DFT results

W on the Mo site at the (112)[1-10] symmetric tilt grain boundary in C11b MoSi2, solute at the most compressed Mo site of the GB, 1 atom per 0.82 nm²; DFT-r2SCAN (remark: not checked against measurements); bulk-to-segregation-site energy difference for the solute, substitutional in bulk MoSi2 as reference (negative = exothermic segregation) 0.02 eV
P-for-Mo substitution at the CSL interface of tetragonal MoSi2(110) and WC-type TaN(0001) (Ta-terminated), most open Mo site substituted (one solute per 0.71 nm²), 4:9 commensurate cells, misorientation 0.1°, TaN strains 2.8% and 2.5%; DFT-r2SCAN (remark: not checked against measurements; an idealized interface, with no sites tried inside the TaN); bulk-to-segregation-site energy difference for the solute, substitutional in bulk MoSi2 as reference (negative = exothermic segregation) -4.00 eV